Crystal  Symmetry  Case  Method  Remark  Result
palladium tetrafluoride  -  (100) film, approximately 12 Å thick, with Br on the outermost F sites  r2SCAN meta-GGA  -  ionization energy 7.78 eV
BaPt3 intermetallic  #166  -  PET-OMat-S (machine-learned potential)  -  formation energy -0.62 eV per atom
M'-type yttrium tantalate  -  niobium dopant on an yttrium site, 1-in-4 replacement  r2SCAN meta-GGA  -  substitution energy 5.37 eV
Sn2SiN4  #74  -  PET-OMAD-S+D3(BJ) (machine-learned potential)  -  bulk modulus 213 GPa
ZrCrAlC  P-6m2  -  HSE06 hybrid DFT  -  density of states within about 0.2 eV of the Fermi level 0.246 states/eV per atom; spin polarisation near the Fermi level -2.14 %; largest spin moment on one atom 2.164 μB
Cd4HgS4Te  Cm  (010) surface, 8.4 Å film  HSE06 hybrid DFT  -  theoretical band gap 2.26 eV
palladium silver oxide PdAgO2  #10  (0 0 1) facet, 19.6 Å slab  MACE-MPA-0+D3(BJ) (machine-learned potential)  -  surface energy 0.96 J/m²
SrMgAgSn2  I-4m2  -  GGA-PBEsol  without LO-TO splitting  highest zone-center phonon 238 cm⁻¹
Ti2In5 intermetallic  #127  mercury dopant on an indium site (site 1 of 2), 1-in-20 replacement  r2SCAN+SOC  -  density of states within about 0.4 eV of the Fermi level 0.659 states/eV per atom
niobium telluride Nb3Te4  #176  copper dopant on a niobium site, 1-in-12 replacement  HSE06 hybrid DFT  -  density of states within about 0.4 eV of the Fermi level 0.231 states/eV per atom
Al2GaP2As  #44  (0 1 0) facet, 5.9 Å slab  r2SCAN meta-GGA  -  surface energy 1.00 J/m²
Nb4SiBi2  #140  (1 0 0) facet, 10.5 Å slab  r2SCAN meta-GGA  -  density of states within about 0.2 eV of the Fermi level 0.725 states/eV per atom
lanthanum yttrium scandium telluride La2Y3ScTe6  #2  neutral lanthanum-on-yttrium antisite defect (site 1 of 2), relative to the pure elements, supercell of 36 atoms  r2SCAN meta-GGA  -  formation energy -0.62 eV
barium gold antimonide Ba2Au5Sb3  #115  -  HSE06 hybrid DFT  doubtful: it includes the strain energy of another functional's geometry  formation energy -0.47 eV per atom
Pd5Cu7 intermetallic  #12  platinum dopant on a palladium site (next to 10 Cu and 2 Pd), 10% Pt substitution  r2SCAN meta-GGA  -  lattice constant a 11.11 Å; lattice constant b 3.717 Å; lattice constant c 8.407 Å; mean distance from the doped site to its 12 nearest neighbours 2.632 Å; change in volume per atom 0.196 %
KNaSmNbO5  #129  -  HISS  -  magnetic moment 0.56 μB per atom